Relaxed structures from a DFT study of Co at the Σ3 (112)[1-10] symmetric tilt grain boundary in fcc Rh

They can include metastable forms and reference structures, such as a clean host or a free molecule. Learned potentials proposed many of the starting structures, and made any amorphous part.

A slab (1 Co and 127 Rh atoms, net moment 7.1 μB), relaxed in r2SCAN with the first 24 atoms held:
128
Lattice="5.3749 6.5829 0 -5.3749 6.5829 0 0 0 36.99" pbc="T T F"
Rh -4.706 7.118 16.522
Rh -2.018 7.118 16.522
Rh 0.669 7.118 16.522
Rh 3.356 7.118 16.522
Rh -0.675 2.756 17.149
Rh 2.013 2.756 17.149
Rh -0.675 9.339 17.149
Rh 2.013 9.339 17.149
Rh -2.019 4.884 17.958
Rh 0.669 4.884 17.958
Rh 3.357 4.884 17.958
Rh 0.669 11.467 17.958
Rh 0.669 1.593 19.028
Rh -2.018 8.175 19.028
Rh 0.669 8.175 19.028
Rh 3.356 8.175 19.028
Rh -3.362 6.047 19.837
Rh -0.675 6.047 19.837
Rh 2.013 6.048 19.837
Rh 4.7 6.047 19.837
Rh -2.019 3.826 20.464
Rh 0.669 3.826 20.464
Rh -2.018 10.409 20.464
Rh 0.669 10.409 20.464
Rh -3.363 5.001 6.495
Rh -0.676 5.001 6.495
Rh 2.012 5.001 6.495
Rh -0.675 11.584 6.495
Rh -4.708 7.143 7.214
Rh -2.021 7.143 7.214
Rh 0.667 7.143 7.214
Rh 3.354 7.143 7.214
Rh -0.676 2.734 7.859
Rh 2.011 2.734 7.859
Rh -0.676 9.317 7.859
Rh 2.012 9.317 7.859
Rh -2.019 4.938 8.712
Rh 0.668 4.938 8.712
Rh 3.355 4.938 8.712
Rh 0.668 11.521 8.712
Rh -3.364 7.161 9.508
Rh -0.677 7.161 9.508
Rh 2.011 7.161 9.508
Rh 4.699 7.162 9.508
Rh -2.019 2.76 10.219
Rh 0.669 2.76 10.219
Rh -2.019 9.343 10.219
Rh 0.669 9.343 10.219
Rh -3.362 4.941 11.011
Rh -0.675 4.941 11.011
Rh 2.013 4.941 11.011
Rh -0.675 11.524 11.011
Rh -4.706 7.133 11.807
Rh -2.019 7.133 11.807
Rh 0.669 7.134 11.807
Rh 3.356 7.133 11.807
Rh -0.675 2.757 12.542
Rh 2.013 2.756 12.542
Rh -0.675 9.339 12.542
Rh 2.013 9.339 12.542
Rh -2.019 4.952 13.347
Rh 0.669 4.952 13.348
Rh 3.356 4.952 13.347
Rh 0.669 11.535 13.348
Rh -3.362 7.139 14.148
Rh -0.675 7.14 14.148
Rh 2.012 7.139 14.148
Rh 4.7 7.139 14.148
Rh -2.019 2.741 14.848
Rh 0.669 2.741 14.848
Rh -2.019 9.324 14.848
Rh 0.669 9.324 14.848
Rh -3.362 4.951 15.678
Rh -0.675 4.951 15.678
Rh 2.013 4.951 15.678
Rh -0.675 11.534 15.678
Rh -0.673 1.658 21.312
Rh -3.362 8.241 21.305
Rh -0.675 8.241 21.305
Rh 2.01 8.242 21.312
Rh -4.705 6.032 22.136
Rh -2.019 6.035 22.139
Rh 0.667 6.032 22.136
Rh 3.356 6.034 22.139
Rh -0.676 3.849 22.836
Rh 2.013 3.847 22.838
Rh -0.675 10.43 22.838
Rh 2.013 10.432 22.836
Rh 0.67 1.661 23.636
Rh -2.019 8.243 23.641
Rh 0.667 8.244 23.636
Rh 3.356 8.247 23.639
Rh -3.358 6.05 24.447
Rh -0.679 6.05 24.447
Rh 2.011 6.047 24.444
Rh 4.702 6.047 24.444
Rh -2.018 3.837 25.174
Rh 0.669 3.842 25.178
Rh -2.019 10.42 25.181
Rh 0.669 10.425 25.178
Rh -0.676 1.649 25.971
Rh -3.359 8.23 25.984
Rh -0.679 8.23 25.984
Rh 2.013 8.232 25.971
Rh 3.356 6.048 26.767
Rh -4.701 6.053 26.759
Rh -2.019 6.072 26.789
Rh 0.664 6.053 26.759
Rh -0.677 3.871 27.472
Rh 2.018 3.853 27.484
Rh -0.682 10.436 27.484
Rh 2.013 10.454 27.472
Rh 0.682 1.653 28.266
Rh 0.655 8.236 28.267
Rh 3.356 8.232 28.271
Co -2.019 8.257 28.278
Rh -3.36 6.045 29.109
Rh -0.68 6.045 29.109
Rh 2.008 6.032 29.12
Rh 4.702 6.033 29.12
Rh -2.02 3.856 29.761
Rh 0.667 3.859 29.767
Rh -2.02 10.416 29.755
Rh 0.667 10.443 29.767
Rh -3.345 8.288 30.443
Rh -0.694 8.287 30.443
Rh -0.672 1.709 30.484
Rh 2.009 8.293 30.484

A slab (1 Co and 127 Rh atoms, net moment 7.1 μB), relaxed in r2SCAN with the first 24 atoms held:
128
Lattice="5.3749 6.5829 0 -5.3749 6.5829 0 0 0 36.99" pbc="T T F"
Rh -4.706 7.118 16.522
Rh -2.018 7.118 16.522
Rh 0.669 7.118 16.522
Rh 3.356 7.118 16.522
Rh -0.675 2.756 17.149
Rh 2.013 2.756 17.149
Rh -0.675 9.339 17.149
Rh 2.013 9.339 17.149
Rh -2.019 4.884 17.958
Rh 0.669 4.884 17.958
Rh 3.357 4.884 17.958
Rh 0.669 11.467 17.958
Rh 0.669 1.593 19.028
Rh -2.018 8.175 19.028
Rh 0.669 8.175 19.028
Rh 3.356 8.175 19.028
Rh -3.362 6.047 19.837
Rh -0.675 6.047 19.837
Rh 2.013 6.048 19.837
Rh 4.7 6.047 19.837
Rh -2.019 3.826 20.464
Rh 0.669 3.826 20.464
Rh -2.018 10.409 20.464
Rh 0.669 10.409 20.464
Rh -3.363 5.001 6.495
Rh -0.675 5.001 6.495
Rh 2.012 5.001 6.495
Rh -0.676 11.584 6.495
Rh -4.708 7.143 7.214
Rh -2.021 7.143 7.214
Rh 0.667 7.143 7.214
Rh 3.354 7.143 7.214
Rh -0.676 2.734 7.859
Rh 2.011 2.734 7.859
Rh -0.676 9.317 7.859
Rh 2.011 9.317 7.859
Rh -2.019 4.939 8.712
Rh 0.668 4.939 8.712
Rh 3.355 4.939 8.712
Rh 0.668 11.521 8.712
Rh -3.364 7.162 9.508
Rh -0.676 7.162 9.508
Rh 2.011 7.162 9.508
Rh 4.699 7.162 9.508
Rh -2.019 2.76 10.219
Rh 0.669 2.76 10.219
Rh -2.019 9.343 10.219
Rh 0.669 9.343 10.219
Rh -3.362 4.941 11.011
Rh -0.675 4.941 11.011
Rh 2.013 4.941 11.011
Rh -0.675 11.524 11.011
Rh -4.706 7.133 11.807
Rh -2.019 7.133 11.807
Rh 0.669 7.133 11.807
Rh 3.356 7.133 11.807
Rh -0.675 2.756 12.542
Rh 2.013 2.756 12.542
Rh -0.675 9.339 12.542
Rh 2.013 9.339 12.542
Rh -2.019 4.952 13.348
Rh 0.669 4.952 13.348
Rh 3.356 4.952 13.347
Rh 0.669 11.535 13.347
Rh -3.362 7.139 14.148
Rh -0.675 7.139 14.148
Rh 2.012 7.139 14.148
Rh 4.7 7.139 14.148
Rh -2.019 2.741 14.848
Rh 0.669 2.741 14.848
Rh -2.019 9.324 14.848
Rh 0.669 9.324 14.848
Rh -3.362 4.951 15.678
Rh -0.675 4.951 15.678
Rh 2.013 4.95 15.678
Rh -0.675 11.533 15.678
Rh -0.675 1.659 21.311
Rh -3.363 8.241 21.308
Rh -0.675 8.241 21.307
Rh 2.014 8.241 21.308
Rh -4.706 6.033 22.138
Rh -2.018 6.032 22.136
Rh 0.668 6.032 22.136
Rh 3.356 6.033 22.138
Rh -0.675 3.847 22.839
Rh 2.012 3.847 22.837
Rh -0.675 10.429 22.837
Rh 2.013 10.43 22.837
Rh 0.67 1.659 23.644
Rh -2.018 8.243 23.637
Rh 0.668 8.244 23.637
Rh 3.355 8.242 23.644
Rh -3.361 6.045 24.443
Rh -0.675 6.048 24.445
Rh 2.012 6.045 24.443
Rh 4.7 6.047 24.445
Rh -2.019 3.843 25.177
Rh 0.67 3.843 25.177
Rh -2.018 10.424 25.179
Rh 0.669 10.424 25.179
Rh -0.675 1.653 25.979
Rh -3.367 8.232 25.964
Rh -0.675 8.234 25.967
Rh 2.017 8.232 25.965
Rh -2.015 6.049 26.767
Rh 0.665 6.049 26.767
Rh 3.354 6.05 26.765
Rh -4.704 6.05 26.766
Rh -0.675 3.863 27.483
Rh 2.013 3.866 27.483
Rh -0.675 10.447 27.485
Rh 2.011 10.449 27.483
Rh 0.675 1.652 28.275
Rh -2.012 8.225 28.278
Rh 0.661 8.225 28.279
Rh 3.349 8.235 28.276
Rh -3.357 6.039 29.113
Rh -0.676 6.047 29.135
Rh 2.006 6.039 29.113
Rh 4.699 6.032 29.129
Rh 0.677 3.85 29.782
Rh -2.029 3.851 29.781
Rh -2.009 10.438 29.773
Rh 0.658 10.44 29.773
Co -0.678 8.311 30.426
Rh -0.676 1.717 30.496
Rh -3.354 8.286 30.499
Rh 2.004 8.287 30.5

A slab (1 Co and 127 Rh atoms, net moment 7.7 μB), relaxed in r2SCAN with the first 24 atoms held:
128
Lattice="5.3749 6.5829 0 -5.3749 6.5829 0 0 0 36.99" pbc="T T F"
Rh -4.706 7.118 16.522
Rh -2.018 7.118 16.522
Rh 0.669 7.118 16.522
Rh 3.356 7.118 16.522
Rh -0.675 2.756 17.149
Rh 2.013 2.756 17.149
Rh -0.675 9.339 17.149
Rh 2.013 9.339 17.149
Rh -2.019 4.884 17.958
Rh 0.669 4.884 17.958
Rh 3.357 4.884 17.958
Rh 0.669 11.467 17.958
Rh 0.669 1.593 19.028
Rh -2.018 8.175 19.028
Rh 0.669 8.175 19.028
Rh 3.356 8.175 19.028
Rh -3.362 6.047 19.837
Rh -0.675 6.047 19.837
Rh 2.013 6.048 19.837
Rh 4.7 6.047 19.837
Rh -2.019 3.826 20.464
Rh 0.669 3.826 20.464
Rh -2.018 10.409 20.464
Rh 0.669 10.409 20.464
Rh -3.363 5.001 6.495
Rh -0.675 5.001 6.495
Rh 2.012 5.001 6.495
Rh -0.675 11.584 6.495
Rh -4.708 7.143 7.214
Rh -2.021 7.143 7.214
Rh 0.667 7.143 7.214
Rh 3.354 7.143 7.214
Rh -0.676 2.734 7.859
Rh 2.011 2.734 7.859
Rh -0.676 9.316 7.859
Rh 2.011 9.317 7.859
Rh -2.019 4.938 8.712
Rh 0.668 4.938 8.712
Rh 3.355 4.938 8.712
Rh 0.668 11.521 8.712
Rh -3.364 7.161 9.508
Rh -0.677 7.161 9.508
Rh 2.011 7.161 9.508
Rh 4.699 7.161 9.508
Rh -2.019 2.76 10.219
Rh 0.669 2.76 10.219
Rh -2.019 9.342 10.219
Rh 0.669 9.342 10.219
Rh -3.362 4.941 11.011
Rh -0.675 4.941 11.011
Rh 2.013 4.941 11.011
Rh -0.675 11.524 11.011
Rh -4.706 7.133 11.807
Rh -2.019 7.133 11.807
Rh 0.669 7.133 11.807
Rh 3.356 7.133 11.807
Rh -0.675 2.756 12.542
Rh 2.013 2.756 12.542
Rh -0.675 9.339 12.542
Rh 2.013 9.339 12.542
Rh -2.019 4.952 13.347
Rh 0.669 4.952 13.348
Rh 3.356 4.952 13.348
Rh 0.669 11.535 13.347
Rh -3.362 7.139 14.148
Rh -0.675 7.139 14.148
Rh 2.012 7.139 14.148
Rh 4.7 7.139 14.148
Rh -2.019 2.741 14.848
Rh 0.669 2.741 14.848
Rh -2.019 9.324 14.848
Rh 0.669 9.324 14.848
Rh -3.362 4.95 15.678
Rh -0.675 4.95 15.678
Rh 2.013 4.95 15.678
Rh -0.675 11.533 15.678
Rh -0.675 1.659 21.309
Rh -3.362 8.242 21.308
Rh -0.675 8.242 21.308
Rh 2.013 8.242 21.309
Rh -4.706 6.032 22.135
Rh -2.018 6.032 22.136
Rh 0.669 6.031 22.135
Rh 3.356 6.031 22.137
Rh -0.674 3.847 22.84
Rh 2.013 3.846 22.837
Rh -0.676 10.429 22.837
Rh 2.012 10.43 22.84
Rh 0.668 1.659 23.637
Rh -2.019 8.245 23.642
Rh 0.668 8.241 23.637
Rh 3.356 8.244 23.644
Rh -3.362 6.048 24.442
Rh -0.674 6.048 24.441
Rh 2.013 6.046 24.443
Rh 4.7 6.046 24.443
Rh -2.019 3.846 25.184
Rh 0.665 3.843 25.169
Rh -2.019 10.428 25.181
Rh 0.671 10.426 25.169
Rh -0.674 1.653 25.975
Rh -3.362 8.234 25.97
Rh -0.676 8.234 25.97
Rh 2.011 8.236 25.975
Rh -4.707 6.047 26.765
Rh -2.018 6.04 26.761
Rh 0.67 6.047 26.766
Rh 3.356 6.047 26.768
Rh -0.671 3.871 27.484
Rh 2.016 3.862 27.498
Rh -0.68 10.445 27.497
Rh 2.007 10.454 27.484
Rh 0.671 1.646 28.274
Rh -2.019 8.245 28.265
Rh 0.665 8.229 28.274
Rh 3.355 8.235 28.278
Rh -3.363 6.042 29.124
Rh -0.675 6.041 29.125
Rh 2.021 6.024 29.118
Rh 4.691 6.026 29.117
Co -2.019 10.419 29.714
Rh -2.021 3.856 29.783
Rh 0.662 3.852 29.774
Rh 0.671 10.435 29.773
Rh -0.673 1.711 30.5
Rh 2.009 8.294 30.5
Rh -3.331 8.353 30.488
Rh -0.709 8.354 30.488

A slab (1 Co and 128 Rh atoms, net moment 6.3 μB), relaxed in r2SCAN with the first 24 atoms held:
129
Lattice="5.3749 6.5829 0 -5.3749 6.5829 0 0 0 36.99" pbc="T T F"
Rh -4.706 7.118 16.522
Rh -2.018 7.118 16.522
Rh 0.669 7.118 16.522
Rh 3.356 7.118 16.522
Rh -0.675 2.756 17.149
Rh 2.013 2.756 17.149
Rh -0.675 9.339 17.149
Rh 2.013 9.339 17.149
Rh -2.019 4.884 17.958
Rh 0.669 4.884 17.958
Rh 3.357 4.884 17.958
Rh 0.669 11.467 17.958
Rh 0.669 1.593 19.028
Rh -2.018 8.175 19.028
Rh 0.669 8.175 19.028
Rh 3.356 8.175 19.028
Rh -3.362 6.047 19.837
Rh -0.675 6.047 19.837
Rh 2.013 6.048 19.837
Rh 4.7 6.047 19.837
Rh -2.019 3.826 20.464
Rh 0.669 3.826 20.464
Rh -2.018 10.409 20.464
Rh 0.669 10.409 20.464
Rh -3.363 5.001 6.495
Rh -0.676 5.001 6.495
Rh 2.012 5.002 6.495
Rh -0.676 11.584 6.495
Rh -4.708 7.143 7.214
Rh -2.021 7.143 7.214
Rh 0.667 7.143 7.214
Rh 3.354 7.143 7.214
Rh -0.676 2.734 7.859
Rh 2.011 2.734 7.859
Rh -0.676 9.317 7.859
Rh 2.011 9.317 7.859
Rh -2.019 4.939 8.712
Rh 0.668 4.939 8.712
Rh 3.355 4.939 8.712
Rh 0.668 11.521 8.712
Rh -3.364 7.162 9.508
Rh -0.676 7.162 9.508
Rh 2.011 7.162 9.508
Rh 4.699 7.162 9.508
Rh -2.019 2.76 10.219
Rh 0.669 2.76 10.219
Rh -2.019 9.343 10.219
Rh 0.669 9.343 10.219
Rh -3.362 4.941 11.011
Rh -0.675 4.941 11.011
Rh 2.013 4.941 11.011
Rh -0.675 11.524 11.011
Rh -4.706 7.133 11.807
Rh -2.019 7.133 11.807
Rh 0.669 7.133 11.807
Rh 3.356 7.133 11.807
Rh -0.675 2.756 12.542
Rh 2.013 2.757 12.542
Rh -0.675 9.339 12.542
Rh 2.013 9.339 12.542
Rh -2.019 4.952 13.347
Rh 0.669 4.952 13.348
Rh 3.356 4.953 13.347
Rh 0.669 11.535 13.347
Rh -3.362 7.139 14.148
Rh -0.675 7.14 14.148
Rh 2.012 7.14 14.148
Rh 4.7 7.14 14.148
Rh -2.018 2.742 14.848
Rh 0.669 2.741 14.849
Rh -2.018 9.324 14.848
Rh 0.669 9.324 14.848
Rh -3.362 4.95 15.678
Rh -0.675 4.951 15.679
Rh 2.013 4.951 15.679
Rh -0.675 11.533 15.678
Rh -0.674 1.659 21.307
Rh -3.362 8.242 21.307
Rh -0.675 8.242 21.309
Rh 2.013 8.243 21.309
Rh -4.706 6.031 22.129
Rh -2.016 6.032 22.136
Rh 0.669 6.031 22.136
Rh 3.354 6.032 22.136
Rh -0.675 3.846 22.841
Rh 2.012 3.846 22.841
Rh -0.676 10.429 22.843
Rh 2.014 10.429 22.843
Rh 0.669 1.661 23.644
Rh -2.02 8.242 23.64
Rh 0.669 8.243 23.641
Rh 3.357 8.242 23.64
Rh -3.368 6.045 24.432
Rh -0.68 6.048 24.44
Rh 2.018 6.048 24.439
Rh 4.706 6.045 24.432
Rh -2.019 3.842 25.184
Rh 0.669 3.842 25.187
Rh -2.018 10.425 25.184
Rh 0.669 10.426 25.184
Rh -0.673 1.646 25.97
Rh -3.364 8.229 25.97
Rh -0.675 8.231 25.977
Rh 2.012 8.232 25.977
Rh 0.669 6.046 26.747
Rh -4.706 6.039 26.757
Rh -2.02 6.05 26.764
Rh 3.357 6.05 26.764
Rh -0.673 3.869 27.496
Rh 2.008 3.869 27.496
Rh -0.678 10.447 27.494
Rh 2.013 10.447 27.494
Rh 0.668 1.645 28.271
Rh -2.029 8.236 28.273
Rh 0.668 8.232 28.273
Rh 3.366 8.236 28.272
Rh -3.376 6.028 29.122
Rh -0.716 6.035 29.097
Rh 2.052 6.035 29.096
Rh 4.711 6.028 29.123
Rh -2.026 3.845 29.793
Rh 0.667 3.865 29.849
Rh -2.015 10.428 29.794
Rh 0.667 10.428 29.793
Rh -0.675 1.71 30.5
Rh -3.364 8.293 30.5
Rh -0.673 8.261 30.521
Rh 2.009 8.26 30.521
Co 0.668 6.17 31.12
